{"compound": "Si substituting for Ni at the Σ5 (210)[001] symmetric tilt grain boundary in fluorite NiSi2", "system": "one antisite atom per 1.30 nm²", "method": "RPBE", "remark": "not checked against measurements", "E_seg at the most stable segregation site, relative to a substitutional site in bulk NiSi2 (negative if bound) [eV]": -1.27}